DFT results

WMo2S6 (P3m1, trigonal), +1% uniaxial strain along [11-20] | PBE+D3(BJ) | mean transverse strain: -0.217 %
CuIn (Pm-3m, cubic), on the lattice of AgIn | PBE+D3 | density of states within about 0.2 eV of the Fermi level: 0.448 states/eV per atom | mean Fermi velocity: 11.15 10⁵ m/s
CsSrCl3 (Cmcm) | PBEsol | hole mass (harmonic mean over directions): 1.588 m_e
NbSi2C3 (Imm2, orthorhombic) | SevenNet-l3i5 (machine-learned potential) (remark: without LO-TO splitting) | highest zone-center phonon: 723 cm-1
LiPb (P-6m2, hexagonal) | PBEsol | lowest optical phonon at the zone centre (negative if imaginary): 176.5 cm⁻¹
Si7C6Ge (R3m, rhombohedral) | GFN1-xTB (tight binding) | density of states within about 0.4 eV of the Fermi level: 0.212 states/eV per atom
In3AlN4 (Pm, monoclinic) | r2SCAN+D4 | hole mass (harmonic mean over directions): 0.276 m_e
SnS2 (Pa-3, cubic) | PBE | calculated band gap: 0.0 eV [experimental value: SnS2 (P-3m1): band gap 2.22 eV (single crystal, n-type, grown by chlorine vapor transport)]